| formula | case | functional | remark | reaction energy of the ligand's uptake [eV] |
|---|---|---|---|---|
| CoCl2(10-14) | reaction CoH* + Cl* + H2(g) → CoH2* + HCl(g) at a top Co atom (originally bonded to 5 Cl), 1.49 nm² cell | HSE06-D3(BJ)//r²SCAN+rVV10 | not checked against measurements; a state may be metastable; another spin state is close in energy; includes a rearrangement of the surface | 2.31 |
| (110)-oriented ZnF2 surface | reaction Zn(py)* + pyridine(g) → Zn(py)2* (py = pyridine) at a top Zn atom (originally bonded to 5 F), 1.65 nm² slab cell | RPBE//r²SCAN+rVV10 | not checked against measurements; a state may be metastable | 0.21 |